Calculated properties

r2SCAN+D3(BJ) gives LaAg2Au2In [Imm2] (remark: doubtful: it includes the strain energy of another functional's geometry) a formation energy referenced to the F-43m phases of LaAg<sub>4</sub>In and LaAu<sub>4</sub>In of -33.22 meV per atom.